Calculated properties

Compound, System, Functional, Mean C–Ga distance over 3 neighbors of the defect C atom in a 64-site cell with one k-point [Å]
zinc-blende gallium(III) arsenide, "C_As–V_As center, charge state 0, C1 symmetry", RPBE at r2SCAN's lattice, 2.031